Task: estimate the ωB97X-D3(BJ) result for the gas-phase oxidative addition of SiH₂Cl₂ to Ru(CH₂CHCHCH₂)(CO)₂ to form RuH(CH₂CHCHCH₂)(SiHCl₂)(CO)₂ (remark: a species has a lower, rearranged form; the path may end in a higher isomer of the product).
Answer: ΔS of reaction at 1 bar and 298 K -186.1 J/(mol K) and ZPE contribution to the enthalpy of reaction 5.7 kJ/mol